First-principles data

formula; symmetry; system; method; remark; result
(1 1 0) TiCrCN surface; P4mm; 10.4 Å thin film; HSEsol; -; "density of electronic states g(E) within roughly 0.2 eV on either side of the Fermi level 0.159 states/eV per atom; spin polarization around the Fermi energy 19.87 %; largest atomic spin magnetic moment 2.560 μ_B"
(10-11) AlTa6Ti8 surface; R-3; 11.8 Å thin film; SG4; -; density of electronic states g(E) within roughly 0.2 eV on either side of the Fermi level 1.252 states/eV per atom
(1 1 0) AlCuCoTa surface; P4mm; 9.9 Å thin film; DFT (r2SCAN); -; density of electronic states g(E) within roughly 0.2 eV on either side of the Fermi level 0.608 states/eV per atom
Rh4CrTi5; P4/mmm; -; hybrid DFT (HSE06); -; density of electronic states g(E) within roughly 0.2 eV on either side of the Fermi level 0.359 states/eV per atom
(0 0 1) InCu3Au surface; Imma; 6.4 Å thin film; DFT (LDA); -; density of electronic states g(E) within roughly 0.2 eV on either side of the Fermi level 0.295 states/eV per atom
(0 0 1) Sn2Co4YGe4 surface; I-42m; 8.3 Å thin film; OFR2; -; density of electronic states g(E) within roughly 0.2 eV on either side of the Fermi level 0.605 states/eV per atom
AlCu2Ca; P63/mmc; -; DFT (LDA); -; density of electronic states g(E) within roughly 0.2 eV on either side of the Fermi level 0.435 states/eV per atom
(11-20) TiCuGe surface; P63mc; 4.1 Å thin film; hybrid DFT (HSE06); -; density of electronic states g(E) within roughly 0.2 eV on either side of the Fermi level 0.503 states/eV per atom
(10-10) MoVSi surface; P-62m; 11.5 Å thin film; r²SCAN+SOC; -; density of electronic states g(E) within roughly 0.2 eV on either side of the Fermi level 0.689 states/eV per atom
(1 0 0) MoTa4C4 surface; I4/m; 3.5 Å thin film; hybrid DFT (HSE06); -; density of electronic states g(E) within roughly 0.2 eV on either side of the Fermi level 0.552 states/eV per atom
(11-20) BiYLaTe surface; R3m; 6.7 Å thin film; DFT (r2SCAN); -; density of electronic states g(E) within roughly 0.2 eV on either side of the Fermi level 0.460 states/eV per atom
CrV2Ti; P4/mmm; -; DFT (LDA); -; "density of electronic states g(E) within roughly 0.2 eV on either side of the Fermi level 1.592 states/eV per atom; average v_F 2.820 10⁵ m/s"
(0001) SnPd6Ca2 surface; P-3m1; 6.0 Å thin film; DFT (LDA); -; density of electronic states g(E) within roughly 0.2 eV on either side of the Fermi level 0.284 states/eV per atom
(1 1 0) Fe2MnGe surface; F-43m; 7.9 Å thin film; DFT-PBEsol; -; "density of electronic states g(E) within roughly 0.2 eV on either side of the Fermi level 0.893 states/eV per atom; spin polarization around the Fermi energy -7.76 %; largest atomic spin magnetic moment 2.983 μ_B"
(11-20) CuSrGe surface; P63/mmc; 4.1 Å thin film; r²SCAN+SOC; -; density of electronic states g(E) within roughly 0.2 eV on either side of the Fermi level 1.129 states/eV per atom
(1 1 0) FeCo surface; Pm-3m; 9.9 Å thin film; DFT (LDA); -; "density of electronic states g(E) within roughly 0.2 eV on either side of the Fermi level 0.766 states/eV per atom; spin polarization around the Fermi energy -53.69 %; largest atomic spin magnetic moment 2.777 μ_B; MAE per atom (> 0 for easy axis) 0.037 meV atom⁻¹; magnetocrystalline anisotropy energy per unit film area (positive for an easy axis) 0.544 mJ/m²; orbital contribution to the magnetic moment of the most magnetic element 0.063 μ_B"
Ga2Co3Fe; P4/mmm; -; PBEsol+SOC; -; "density of electronic states g(E) within roughly 0.2 eV on either side of the Fermi level 0.480 states/eV per atom; largest atomic spin magnetic moment 2.804 μ_B; maximum absolute m_orb over all atomic sites 0.051 μ_B"
HfV3C4; R-3m; (11-20) surface, 4.5 Å film; DFT-PBEsol; -; density of electronic states g(E) within roughly 0.2 eV on either side of the Fermi level 0.600 states/eV per atom
InPt2SrSb; P21/m; -; DFT-PBEsol; -; "density of electronic states g(E) within roughly 0.2 eV on either side of the Fermi level 0.514 states/eV per atom; G_H 20.00 GPa; Hill-averaged Young's modulus 56.17 GPa; Poisson's ratio from the Hill-averaged bulk and shear moduli 0.404; polycrystalline longitudinal sound velocity 3.454 km s⁻¹; transverse acoustic velocity v_T in polycrystalline form 1.384 km s⁻¹"
(1 0 0) CuPdPtHf surface; I-4m2; 7.9 Å thin film; DFT (r2SCAN); -; density of electronic states g(E) within roughly 0.2 eV on either side of the Fermi level 0.780 states/eV per atom
(11-20) Cu3NiCo surface; R3m; 7.4 Å thin film; SOGGA; -; "density of electronic states g(E) within roughly 0.2 eV on either side of the Fermi level 0.910 states/eV per atom; spin polarization around the Fermi energy -53.20 %; largest atomic spin magnetic moment 1.809 μ_B"
Ir2YP2; -; (100) film, thickness t ≈ 8 Å (ordered-cell indices), Pt substitution at the outermost Ir sites; DFT (r2SCAN); -; density of electronic states g(E) within roughly 0.2 eV on either side of the Fermi level 0.532 states/eV per atom
(11-20) IrLa2Ca surface; R-3m; 6.2 Å thin film; hybrid DFT (HSE06); -; density of electronic states g(E) within roughly 0.2 eV on either side of the Fermi level 0.878 states/eV per atom
(1 1 0) Ni2PtSc3 surface; P4/mmm; 9.0 Å thin film; BEEF-vdW; -; density of electronic states g(E) within roughly 0.2 eV on either side of the Fermi level 0.623 states/eV per atom
LaCuNiGe2; P4/nmm; (100) surface, 8.4 Å film; hybrid DFT (HSE06); -; density of electronic states g(E) within roughly 0.2 eV on either side of the Fermi level 0.451 states/eV per atom
(11-20) SnBa3N surface; P63/mmc; 7.6 Å thin film; vdW-DF3-opt2; -; density of electronic states g(E) within roughly 0.2 eV on either side of the Fermi level 0.995 states/eV per atom
(0001) gold surface; R-3m; 21.4 Å thin film; optPBE-vdW; -; density of electronic states g(E) within roughly 0.2 eV on either side of the Fermi level 0.311 states/eV per atom
LuHCl; R-3m; sheet, 2L; rVV10; -; density of electronic states g(E) within roughly 0.2 eV on either side of the Fermi level 0.145 states/eV per atom
(1 1 0) Ga2ZrHf surface; I41md; 6.8 Å thin film; DFT (LDA); -; density of electronic states g(E) within roughly 0.2 eV on either side of the Fermi level 0.900 states/eV per atom
Sr2TaO4; I4/mmm; (100) surface, 10.0 Å film; hybrid DFT (HSE06); -; density of electronic states g(E) within roughly 0.2 eV on either side of the Fermi level 0.277 states/eV per atom
Cu4Ni4Pt; I4/mmm; -; DFT (r2SCAN); doubtful: a missing or small moment may come from starting with too little spin, or none; density of electronic states g(E) within roughly 0.2 eV on either side of the Fermi level 0.933 states/eV per atom
(1 0 0) Sn6Cu4AuCo surface; C2/m; 12.5 Å thin film; hybrid DFT (HSE06); -; density of electronic states g(E) within roughly 0.2 eV on either side of the Fermi level 0.402 states/eV per atom